Simulation summary

1. KS2V in R3m, lattice fixed to that of KVSe2: vdW-DF2 average DOS within approximately ±0.2 eV of the Fermi level 1.026 states/eV per atom, average electron speed at the Fermi level 0.906 10⁵ m/s, spin polarisation of the electronic states near the Fermi level 100 %, maximum local spin moment 2.119 Bohr magnetons
2. LiAuPbN2 in P-4m2: GGA-PBEsol average DOS within approximately ±0.2 eV of the Fermi level 0.296 states/eV per atom
3. Se8SnTa3, nanosheet: GGA-PBEsol average DOS within approximately ±0.2 eV of the Fermi level 0.424 states/eV per atom
4. GeSiTiV in Pm, +0.8% isotropic strain within the (010) plane: DFT-LDA average DOS within approximately ±0.2 eV of the Fermi level 0.658 states/eV per atom, average electron speed at the Fermi level 3.346 10⁵ m/s